First-principles data

* MgCdHg₄Se₆ (C2), SL with (m, n) = (1, 1): GGA-PBEsol mean distance from Cd to its 4 nearest neighbours 2.681 Å, mean distance from Mg to its 4 nearest neighbours 2.645 Å
* ZnCdHg₂S₄ (Pm), SL with (m, n) = (2, 2): GGA-PBEsol mean distance from Cd to its 4 nearest neighbours 2.510 Å, mean distance from Zn to its 4 nearest neighbours 2.365 Å